First-principles data

MACE-MPA-0 (machine-learned potential) run on MnFe(110) in Pm-3m, #221, d_slab = 11.6 Å finished: surface energy γ = 2.42 J/m2
DFT (PBE) run on β-Ag2Te(010), d_slab = 6.8 Å finished: surface energy γ = 0.15 J/m2